DFT results

Compound; Space group; Case; Theory; Atomic spin population (Voronoi partitioning) [electrons]
diamond cubic Si; Fd-3m; B on Si's site next to interstitial Mn, charge 0, spin 2, about Cs symmetry, nucleus: Mn with 1 B at 2.25 Å and 9 Si at 2.41 to 2.81 Å, part of the defect and with the most spin; r2SCAN on HSE06 geometries; 3.459